Simulation summary

Crystal, Symmetry, Functional, G-modulus [GPa], E [GPa]
Cs3TaS4, "Pnma, orthorhombic", r2SCAN+rVV10, 7, 18